Simulation summary

TbPd₂Zn in Fm3̄m
functional: PBE
ΔE_f: -0.71 eV/atom

CsLuS2 in P63/mmc
functional: r²SCAN+rVV10
atomic volume: 27.2 Å³/atom

Ga₂CrAsTe₃ in P3m1
functional: r²SCAN+rVV10
D_calc: 5.75 g/cc
decomposition energy ΔE_d (compound minus competing phases): 9 meV/atom
atomisation energy per atom: 3.33 eV/atom

Na3Mn3SbP2 in P4/nmm
functional: r²SCAN+rVV10
total magnetic moment per atom: 0.00 μB per atom